DFT results

GGA-PBEsol run on NiFe, (110) film, approximately 10 Å thick, with Ru on the outermost Fe sites finished: net spin moment = 1.31 Bohr magnetons per atom
DFT-LDA run on RhCo [R-3m, no. 166], (10-10)-oriented surface, 4.5 Å thick finished: net spin moment = 1.16 Bohr magnetons per atom
PBEsol+D3 run on tolbachite (copper(II) chloride) [C2/m, no. 12], sheet, 2 ML finished: net spin moment = 0.33 Bohr magnetons per atom
GGA-PBEsol run on Mn2Al5 [P4/mbm, no. 127] finished: net spin moment = 0.54 Bohr magnetons per atom